{"formula": "substitutional Rh on the Ti site 1.0 Å below the Si-terminated C49-TiSi2(021) surface", "case": "a < c < b setting", "xc": "r²SCAN+rVV10 on rescaled rev-vdW-DF2 geometries", "remark": "the same calculation in rev-vdW-DF2 missed its lab check on pure metals; the real surface would probably be partly covered by its own adatoms", "formation energy of substitutional Rh on the Ti site (referenced to the elemental solids) [eV]": 0.39, "energy change on moving the impurity to this site from an equivalent site 4.5 Å below the surface [eV]": -1.49}